First-principles data

1. NaGdCoWO6 (space group P2_1): HISS maximum local spin moment 6.931 μB
2. ordered Mg0.5Hg0.5S (space group I-42d): r2SCAN calculated largest energy gap near the Fermi level 1.695 eV, calculated HOMO-LUMO energy gap ΔEHL 1.695 eV
3. La-Pd-Ga compound La2PdGa10 (space group I4/mmm), (101) slab, 4.3 Å thick film: PBEsol E_surf 1.04 J/m^2
4. MoOI4 (space group P1): vdW-DF-C09 calculated energy gap 0.00 eV
5. Ga8AlInAs2P8 (space group C2): GFN1-xTB (tight binding) energy relative to the composition-weighted average of Ga4AlAsP4 and Ga4InAsP4 in their Imm2 forms -20.04 meV atom⁻¹
6. Au8Sb (gold antimonide) (space group I4/mmm): OFR2 near-Fermi-level density of states (DOS, window half-width ≈ 0.2 eV) 0.322 states/eV per atom
7. Ga3NP2 (space group Imm2), neutral V_Ga defect (next to 2 N and 2 P), 30-atom supercell, elemental reference states: HSE06 (remark: doubtful: it includes the strain energy of another functional's geometry) defect formation enthalpy ΔHf 4.29 eV
8. Ga5AlP5Sb (space group Pmm2), Sn_P defect (site 2 of 5), 10% Sn doping: TASK calculated largest energy gap near the Fermi level 1.287 eV, calculated HOMO-LUMO energy gap ΔEHL 0.000 eV
9. CsRbPtC2 (cesium rubidium platinum carbide) (space group P3m1): MACE-MPA-0 (machine-learned potential) (remark: without LO-TO splitting) ω_max(Γ) 1766 cm⁻¹
10. V6AlFeN2 (space group Amm2): r2SCAN formation energy from the elements -0.63 eV/atom
11. Ga3Al2PSb4 (space group R3m), (11-20) surface, 6.4 Å film: PBEsol work function φ 4.90 eV
12. Ni-Cu compound NiCu8 (space group I4/mmm), (001) slab, 5.3 Å thick film: PET-OMat-S (machine-learned potential) E_surf 1.72 J/m^2
13. TlCdSbBr6 (space group P312), (11-20) slab, 10.7 Å thick film: HLE16 conduction band minimum below the vacuum level 5.08 eV
14. La-Cu-Zn compound LaCu2Zn2 (space group I4/mmm), neutral V_Zn defect, 25-atom supercell: HSE06 near-Fermi-level density of states (DOS, window half-width ≈ 0.4 eV) 0.501 states/eV per atom
15. Ba-In-Bi compound BaIn3Bi, slab cut parallel to the (100) plane, thickness of about 7 Å, with substitution of the outermost In by Ga: HSE06 work function φ 3.19 eV
16. AlB2N3 (space group Pm), C_N defect (site 4 of 6), substitution level 1/36: PBEsol (remark: doubtful: the cell isn't fully relaxed) M_tot per cell 1 μB, maximum local spin moment 0.326 μB